Computed values

## CoGeN2 (space group P63/mmc)
LDA results
lowest optical phonon at the zone centre (negative if imaginary): 71.47 cm⁻¹

## tetragonal LaSc2In (space group P4/mmm)
r2SCAN results
lowest optical phonon at the zone centre (negative if imaginary): 85.65 cm⁻¹

## Heusler NbCo2Al (space group Fm-3m), +3% shear strain between [001] and [110]
PET-OMat-S (machine-learned potential) results
lowest optical phonon at the zone centre (negative if imaginary): 194.7 cm⁻¹

## orthorhombic Au2In (space group Cmc21)
PBEsol results
lowest optical phonon at the zone centre (negative if imaginary): 34.78 cm⁻¹